zinc- and vanadium-codoped wurtzite AlN, with 33.3% and 16.7% of cation sites occupied, respectively, cell relaxed to zero stress, single Al$_{24}$Zn$_{16}$V$_8$N$_{48}$ SQS, all units switched together via the layered hexagonal phase / r2SCAN+rVV10 / V$_{TS}$ per cation: 20.77 Å3 / saddle-point c/a ratio: 1.310 / computed bandgap energy (at the transition state): 0.42 eV